Simulation summary

When the electron-induced loss of a singly charged fluorine cation from gas-phase ClF5 leaving neutral ClF4 and 2 free electrons is calculated with ωB97M-V//ωB97X-D3(BJ) (remark: not checked against measurements), the thermochemical threshold at 0 K is 19.20 eV.
We ran PBE0-D3(BJ)//ωB97X-D3(BJ) on the gas-phase dissociative ionization e⁻ + IrMe3 → IrMe2 + CH3⁺ + 2 e⁻ (remark: not checked against measurements) and found that its thermochemical threshold at 0 K is 12.65 eV.
We ran ωB97M-V//ωB97X-D3(BJ) on the dissociation of an isolated NbOCl molecule into NbCl and O⁻ upon capture of a free electron (remark: not checked against measurements) and found that its thermochemical threshold at 0 K is 5.94 eV.
When the gas-phase dissociative electron attachment e⁻ + SbOBr2 → SbBr2⁻ + O is calculated with PBE0-D3(BJ)//ωB97X-D3(BJ) (remark: not checked against measurements; a ground state's spin is unsure), the thermochemical threshold at 0 K is 0.92 eV.
We ran B2GP-PLYP-D3(BJ)//ωB97X-D3(BJ) on the gas-phase dissociative ionization e⁻ + LaCl3(NCMe) → LaCl3 + MeCN⁺ + 2 e⁻ (NCMe: acetonitrile) (remark: not checked against measurements) and found that its thermochemical threshold at 0 K is 13.30 eV.
When the gas-phase dissociative ionization e⁻ + MoO2(acac)2 → MoO(acac)2 + O⁺ + 2 e⁻ (acac: acetylacetonato) is calculated with ωB97M-V//ωB97X-D3(BJ) (remark: not checked against measurements; far from the other functionals), the thermochemical threshold at 0 K is 18.77 eV.
We ran B2GP-PLYP-D3(BJ)//ωB97X-D3(BJ) on the gas-phase ion-pair formation e⁻ + HfEtCl3 → HfCl3⁻ + C2H5⁺ + e⁻ (remark: not checked against measurements) and found that its thermochemical threshold at 0 K is 9.95 eV.
We ran B2GP-PLYP-D3(BJ)//ωB97X-D3(BJ) on the gas-phase dissociative ionization e⁻ + IrCp(CO)(PMe3) → IrCp(PMe3) + CO⁺ + 2 e⁻ (remark: not checked against measurements) and found that its thermochemical threshold at 0 K is 17.52 eV.
We ran ωB97M-V//ωB97X-D3(BJ) on the gas-phase dissociative ionization e⁻ + RuCp(allyl)(CO) → RuCp(CO)⁺ + allyl + 2 e⁻ (remark: not checked against measurements) and found that its thermochemical threshold at 0 K is 9.96 eV.
We ran PBE0-D3(BJ)//ωB97X-D3(BJ) on the gas-phase dissociative electron attachment e⁻ + ZnClI → ZnCl + I⁻ (remark: not checked against measurements) and found that its thermochemical threshold at 0 K is 0.27 eV.
When the gas-phase electron-impact dissociative ionization ZrCl(OH)3 + e⁻ → OH⁺ + ZrCl(OH)2 + 2e⁻ is calculated with PBE0-D3(BJ)//ωB97X-D3(BJ) (remark: not checked against measurements), the thermochemical threshold at 0 K is 18.19 eV.
When the gas-phase dissociative ionization e⁻ + 4-MeC6H4NH2 → C6H6N (SMILES Nc1cc[c]cc1) + CH3⁺ + 2 e⁻ (parent molecule: 4-methylaniline) is calculated with B2GP-PLYP-D3(BJ)//ωB97X-D3(BJ) (remark: this method's mean absolute error is over its lab check's limit), the thermochemical threshold at 0 K is 14.18 eV.
When the gas-phase ion-pair formation e⁻ + Ta(NMe2) → Ta⁺ + NMe2⁻ + e⁻ is calculated with B2GP-PLYP-D3(BJ)//ωB97X-D3(BJ) (remark: not checked against measurements; spin-contaminated; an atom's spin-orbit lowering may be too small), the thermochemical threshold at 0 K is 10.77 eV.
We ran ωB97M-V//ωB97X-D3(BJ) on the gas-phase dissociative electron attachment e⁻ + Mo(NtBu)2Cl2 → Mo(NtBu)2Cl + Cl⁻ (remark: not checked against measurements) and found that its thermochemical threshold at 0 K is 0.53 eV.
When the gas-phase dissociative electron attachment e⁻ + EtCOMe → CH3CO⁻ + C2H5 (parent molecule: 2-butanone) is calculated with CCSD(T)//ωB97X-D3(BJ) (remark: not checked against measurements), the thermochemical threshold at 0 K is 3.10 eV.
We ran ωB97M-V//ωB97X-D3(BJ) on the gas-phase dissociative ionization e⁻ + TiCl3(OiPr) → TiCl3⁺ + OiPr + 2 e⁻ (remark: not checked against measurements) and found that its thermochemical threshold at 0 K is 13.13 eV.
We ran B2GP-PLYP-D3(BJ)//ωB97X-D3(BJ) on the gas-phase dissociative electron attachment e⁻ + SiHMe → SiMe + H⁻ (remark: not checked against measurements) and found that its thermochemical threshold at 0 K is 2.62 eV.
When the gas-phase dissociative ionization e⁻ + BH2(SMe) → BH2 + SMe⁺ + 2 e⁻ is calculated with PBE0-D3(BJ)//ωB97X-D3(BJ) (remark: not checked against measurements), the thermochemical threshold at 0 K is 13.83 eV.
When dissociative electron ionization of gaseous HSCH2CH2SH to SH, rearranged CH2CH2SH⁺ and 2e⁻ (parent molecule: 1,2-ethanedithiol) is calculated with PBE0-D3(BJ)//ωB97X-D3(BJ) (remark: not checked against measurements), the thermochemical threshold at 0 K is 9.76 eV.
When the gas-phase DEA pathway of Hf(SiH3)4 with Hf(SiH3)3⁻ as the ionic fragment and SiH3 as the neutral fragment is calculated with CCSD(T)//ωB97X-D3(BJ) (remark: not checked against measurements; a ground state's spin is unsure), the thermochemical threshold at 0 K is 0.89 eV.
We ran ωB97M-V//ωB97X-D3(BJ) on the gas-phase dissociative ionization e⁻ + In(MeCp)Me → In(MeCp) + CH3⁺ + 2 e⁻ (remark: not checked against measurements) and found that its thermochemical threshold at 0 K is 9.99 eV.
When the gas-phase ion-pair formation e⁻ + ZnMe(OiPr) → Zn(OiPr)⁻ + CH3⁺ + e⁻ is calculated with CCSD(T)//ωB97X-D3(BJ) (remark: not checked against measurements), the thermochemical threshold at 0 K is 11.35 eV.
When the gas-phase dissociative electron attachment e⁻ + IrCl(PF3)2 → IrCl(PF3) + PF3⁻ is calculated with r2SCAN-D4//ωB97X-D3(BJ) (remark: not checked against measurements; includes a large, rough spin-orbit shift), the thermochemical threshold at 0 K is 3.03 eV.
When the gas-phase dissociative ionization e⁻ + AlHMe → AlMe⁺ + H + 2 e⁻ is calculated with ωB97M-V//ωB97X-D3(BJ) (remark: not checked against measurements), the thermochemical threshold at 0 K is 9.57 eV.
We ran r2SCAN-D4//ωB97X-D3(BJ) on the electron-induced loss of a singly charged bromine cation from gas-phase GaOBr leaving neutral GaO and 2 free electrons (remark: not checked against measurements) and found that its thermochemical threshold at 0 K is 15.00 eV.
We ran r2SCAN-D4//ωB97X-D3(BJ) on the gas-phase dissociative ionization e⁻ + SiBr(OMe)2 → Si(OMe)2⁺ + Br + 2 e⁻ (remark: not checked against measurements) and found that its thermochemical threshold at 0 K is 10.66 eV.
We ran r2SCAN-D4//ωB97X-D3(BJ) on the gas-phase dissociative electron attachment e⁻ + GeF4(PH3) → GeF4⁻ + PH3 (remark: not checked against measurements) and found that its thermochemical threshold at 0 K is -1.40 eV.
We ran r2SCAN-D4//ωB97X-D3(BJ) on the gas-phase ion-pair formation e⁻ + BMe2(OAc) → BMe2⁺ + OAc⁻ + e⁻ (remark: not checked against measurements) and found that its thermochemical threshold at 0 K is 8.47 eV.
We ran B2GP-PLYP-D3(BJ)//ωB97X-D3(BJ) on the gas-phase dissociative electron attachment e⁻ + MoO2Cl(NEt2) → MoOCl(NEt2) + O⁻ (remark: not checked against measurements; a ground state's spin is unsure) and found that its thermochemical threshold at 0 K is 5.52 eV.
We ran PBE0-D3(BJ)//ωB97X-D3(BJ) on the gas-phase dissociative ionization e⁻ + HfCl3(O2CH) → HfCl3 + O2CH⁺ (rearranged) + 2 e⁻ (remark: not checked against measurements) and found that its thermochemical threshold at 0 K is 13.06 eV.
We ran ωB97M-V//ωB97X-D3(BJ) on the gas-phase ion-pair formation e⁻ + TaCl3(NEtMe) → TaCl3⁻ + NEtMe⁺ (rearranged) + e⁻ (remark: not checked against measurements; a ground state's spin is unsure) and found that its thermochemical threshold at 0 K is 7.65 eV.
When the gas-phase DEA pathway of SnH3(NCO) with SnH3⁻ as the ionic fragment and NCO as the neutral fragment is calculated with B2GP-PLYP-D3(BJ)//ωB97X-D3(BJ) (remark: not checked against measurements), the thermochemical threshold at 0 K is 2.20 eV.